r2SCAN meta-GGA run on TiIr5Si (titanium iridium silicide) in P4/mmm, (001) surface, terminated at a different atomic plane finished: surface energy γ = 2.40 J m⁻²
r2SCAN meta-GGA run on Na3CuTa4O12 in Pm, (010) surface finished: surface energy γ = 1.17 J m⁻²
r2SCAN meta-GGA run on Ti4Ga2N (titanium gallium nitride) in P4/mmm, (102) surface finished: surface energy γ = 2.03 J m⁻²
r2SCAN meta-GGA run on Y3CoNi2Al3 intermetallic in P-62m, (20-21) surface, nonmagnetic calculation finished: surface energy γ = 1.47 J m⁻²
r2SCAN meta-GGA run on beta-tridymite SiO2 in P63/mmc, (11-22) surface finished: surface energy γ = 1.97 J m⁻² [experiment: SiO2 (amorphous): mean surface energy 0.26 J/m² (siloxane (Si-O-Si) surface)]
r2SCAN meta-GGA run on NaCuSi3S7 in P3_1, (10-10) surface (remark: may be polar) finished: surface energy γ = 0.38 J m⁻²
r2SCAN meta-GGA run on ZrNi2Be3 intermetallic in Cmmm, (110) surface, nonmagnetic calculation finished: surface energy γ = 2.41 J m⁻²